First-principles data

When rhombohedral Gd$_2$O$_3$ in No. 166 is calculated with HSE06, on the structure from r2SCAN, the ε$_∞$ (HSE06) is 4.18. In experiments on Gd2O3 (phase not stated), the electronic permittivity is 4.4 (from n squared).